| formula | symmetry | case | functional | remark | work function [eV] |
|---|---|---|---|---|---|
| (001)-oriented tetragonal Pd4LaGe2 surface | P42/mnm, no. 136 | 9.8 Å film | WC | - | 3.75 |
| (11-20)-oriented hexagonal MoMnP2 surface | P63/mmc, no. 194 | 4.8 Å film | r2SCAN | doubtful | 4.48 |
| (11-20)-oriented hexagonal TaLaSi3 surface | P63/mmc, no. 194 | 12.4 Å film | r2SCAN+SOC | - | 4.39 |
| (100)-oriented tetragonal Sr2As surface | I4/mmm, no. 139 | 9.5 Å film | HSE06 | doubtful | 2.22 |
| BaPt4Si4 | - | (100) film, about 13 Å thick (on the ordered crystal's own axes), with Ir for the outermost Pt | r2SCAN | doubtful | 4.08 |
| TiV3 | P4/nmm | (100) surface, 7.5 Å film | HSE06 | - | 3.43 |
| (11-20)-oriented rhombohedral Cu3Ca surface | R-3m, no. 166 | 6.2 Å film | optB88-vdW | - | 3.71 |
| TaNbCo | Fmmm | (110) surface, 8.5 Å film | HSE06 | - | 4.14 |
| Nb8TaTi2 | - | film, in (001) orientation,, about 12 Å thick (on the ordered crystal's own axes), with Zr for the outermost Nb | BEEF-vdW | - | 3.46 |
| Sc3Sb2Te | - | (010) film, about 12 Å thick ({110} on the underlying cubic axes), with Bi for the outermost Sb | optB88-vdW | - | 4.24 |
| Mg3Ag2Ga4Al2 | P-3m1 | (10-10) surface, 7.6 Å film | vdW-DF-cx | - | 4.10 |
| (11-20)-oriented rhombohedral NiSr2Ge surface | R3m, no. 160 | 8.4 Å film | r2SCAN | - | 2.76 |
| FeReP | - | film, in (010) orientation,, about 8 Å thick, with Co for the outermost Fe | HSE06 | - | 4.97 |
| (11-20)-oriented trigonal Sn2Zn2SrBa surface | P-3m1, no. 164 | 6.9 Å film | PBEsol | - | 3.63 |
| CoAl6Ge2 | P-62m | (10-10) surface, 17.2 Å film | HSE06 | - | 3.92 |
| (010)-oriented orthorhombic YAsSe surface | Pnma, no. 62 | 5.8 Å film | r2SCAN | - | 4.69 |
| Sn3Cu2 | - | film, in (0001) orientation,, about 8 Å thick | PBEsol | - | 4.12 |
| (100)-oriented tetragonal Co2HfB2 surface | I4/mmm, no. 139 | 5.1 Å film | r2SCAN | - | 4.64 |
| Co2TiSc | - | film, in (110) orientation,, about 8 Å thick, with Y for the outermost Sc | r2SCAN | doubtful | 3.42 |
| V5Al2 | C2/m | (001) surface, 19.9 Å film | r2SCAN-L | - | 3.56 |
| V2TaNb2C5 | C2/m | (100) surface, 13.3 Å film | HSE06 | - | 4.08 |
| (11-20)-oriented rhombohedral Al2Pt4LaMg surface | R-3m, no. 166 | 8.6 Å film | r2SCAN | - | 4.16 |
| Pt2TiHfSe8 | - | Pt-site Ga (site 1 of 2) in a sheet, 1 in 4 | PBEsol | - | 5.53 |
| (010)-oriented orthorhombic PtNa2S2 surface | Immm, no. 71 | 16.5 Å film | LDA | doubtful | 4.93 |
| (10-10)-oriented hexagonal Pd2YSi surface | P63/mmc, no. 194 | 3.7 Å film | HSE06 | - | 3.52 |
| (100)-oriented tetragonal Al4Nb2La surface | I4/mmm, no. 139 | 10.5 Å film | PBEsol | - | 4.22 |
| (11-20)-oriented rhombohedral GaLa2Te surface | R-3m, no. 166 | 10.8 Å film | SCAN+rVV10 | - | 2.71 |
| (110)-oriented tetragonal Ta8Ti surface | I4/mmm, no. 139 | 13.9 Å film | HSE06 | - | 4.97 |
| PuB12 | Fm-3m | (001) surface, 11.1 Å film | PBEsol | - | 5.17 |
| (10-10)-oriented hexagonal Al6Zn2Rh surface | P-62m, no. 189 | 12.3 Å film | r2SCAN+D3(BJ)-ATM | - | 4.53 |
| Ru2CoNiGe4 | Cm | (010) surface, 5.6 Å film | HSE06 | - | 4.82 |
| ZnPtTi4 | - | film, in (101) orientation,, about 9 Å thick, with Mn for the outermost Ti | PBEsol | - | 3.90 |